DFT results

r2SCAN+rVV10 predicts that Mo/Al(111) (single adatom, 3% biaxial compression) (remark: this method missed its lab check on metal adatoms; the adatom is metastable, as it's lower once it enters or rearranges the surface; functionals disagree on its spin) has an energy change on adsorbing an isolated atom on the surface (negative if bound) of -2.652 eV. r2SCAN+rVV10 gives a single Ta adatom on Mo(211) (remark: this method missed its lab check on metal adatoms; the slab's magnetism may be an artefact) an energy change on adsorbing an isolated atom on the surface (negative if bound) of -7.558 eV.